r²SCAN ΔSCF on r²SCAN+rVV10 geometries run on Si0.5Ge0.5(100) surface with OH bound to the Si atom and H to the Ge atom of each dimer, on alternating sides of the row, C atom (in CO; bonded to O, and to Si and Ge of the surface) of reacted CO (inserted into a surface Ge-Si bond), 0.82 nm⁻² coverage (remark: not checked against measurements; one random arrangement of the alloy; other products may be lower) finished: initial-state contribution to the C 1s core-level shift relative to C bonded to O in gas-phase CO = -0.69 eV
r²SCAN ΔSCF on r²SCAN+rVV10 geometries run on clean hexagonal La2O3(0001), C atom (bonded to 3 H and Si; one of 2 alike) of intact adsorbed SiMe2(NMe2)2, 0.83 nm⁻² coverage (remark: not checked against measurements) finished: C 1s core-level shift in the initial-state approximation, referenced to C bonded to 3 H and Si in gaseous Me2Si(NMe2)2 = -0.35 eV
r²SCAN ΔSCF on r²SCAN+rVV10 geometries run on Cu(111) (clean surface), C atom (bonded to H, O and 2 C; C-O 1.42 Å, C-C 1.52 Å) of intact adsorbed Ti(OiPr)4, 0.67 nm⁻² coverage (remark: not checked against measurements) finished: initial-state part of the C 1s shift (relative to C bonded to H, O and 2 C in gaseous Ti(OiPr)4, after adding the adsorbate-free surface's work function) = 2.26 eV
r²SCAN ΔSCF on r²SCAN+rVV10 geometries run on bare Mo(110), C atom (bonded to 3 H and C; one of 4 alike) of intact adsorbed Hf(NEtMe)4, coverage 0.65 per nm² (remark: not checked against measurements) finished: initial-state part of the C 1s shift (relative to C bonded to 3 H and C in gaseous Hf(NEtMe)4, after adding the adsorbate-free surface's work function) = 1.67 eV
r²SCAN ΔSCF on r²SCAN+rVV10 geometries run on α-cristobalite SiO2(101) slab with single (Q3) silanols at a coverage of 4.9 nm⁻², C atom (in C6H20HfLaN3O2; bonded to 3 H, N and La) of the adsorbed product of the step La-O-H* + Hf(NMe2)4 → La-O-Hf(NMe2)3* + HNMe2 (earlier: LaCp3 binds at O-H and loses Cp as CpH, then H2O replaces the grafted group's Cp with OH, releasing CpH (twice)), 0.61 nm⁻² coverage (remark: not checked against measurements; the product may have lower forms) finished: ΔBE_initial(C 1s) vs. C bonded to 3 H and N in gas-phase Hf(NMe2)4, 8-atom mean = 1.43 eV
r²SCAN ΔSCF on r²SCAN+rVV10 geometries run on Ru(0001) surface with a monolayer of hydrogen adsorbed at fcc hollow sites, C atom (in a molecule with no bond to the surface; bonded to N and 2 C; C-N 1.36 Å, C-C 1.40 to 1.41 Å) of intact adsorbed benzotriazole, 0.99 nm⁻² coverage (remark: not checked against measurements) finished: initial-state part of the C 1s shift (relative to C bonded to N and 2 C in gaseous benzotriazole, 1.36, 1.39 and 1.41 Å from its heavy neighbours, after adding the adsorbate-free surface's work function) = 0.38 eV
PBEsol ΔSCF on HSE06 geometries run on SiO2 on 4H-SiC(11-20), C atom (bonded to 1 C at 1.56 Å and 3 Si at 1.92 to 1.95 Å; 1.7 Å from the defect's centre; 5.5 Å into the 4H-SiC from the interface) at a Si vacancy (charge +1; spin moment 1 μB; 6.8 Å into the 4H-SiC from the interface) in a stack (remark: atoms' shifts narrowly missed their lab check; one small model of the interface; atoms move off their sites) finished: C 1s ΔBE, initial-state part (with defect minus without, same atom) = 1.17 eV, core-hole screening contribution to the C 1s shift with respect to the same atom in the absence of the defect = -0.12 eV
r²SCAN ΔSCF on r²SCAN+rVV10 geometries run on hydroxyl-covered monoclinic ZrO2(-111) with a bridging OH density of 4.5 × 10¹⁴ cm⁻², C atom (bonded to 2 O and C) of intact adsorbed EtCOOH, 0.75 nm⁻² coverage (remark: not checked against measurements; at best metastable, as a reacted form is lower; a bond of the surface opens) finished: initial-state part of the C 1s shift (relative to C bonded to 2 O and C in gaseous EtCOOH) = 0.31 eV